First-principles data

| crystal | symmetry | case | method | remark | conductance per unit width in the ballistic limit (Fermi energy shifted by -0.2 eV) [G₀/nm] | conductance per unit width in the ballistic limit (Fermi energy shifted by -0.1 eV) [G₀/nm] | conductance per unit width in the ballistic limit (Fermi energy shifted by +0.1 eV) [G₀/nm] | conductance per unit width in the ballistic limit (Fermi energy shifted by +0.2 eV) [G₀/nm] |
|---|---|---|---|---|---|---|---|---|
| elemental tantalum | Im-3m | freestanding (110) thin film (t = 3.98 nm), conduction along [001] at 300 K, 17 atomic planes thick | PBEsol + non-self-consistent spin-orbit coupling on rescaled r2SCAN geometries | not checked against measurements | 96.7 | 92.5 | 81.8 | 76.9 |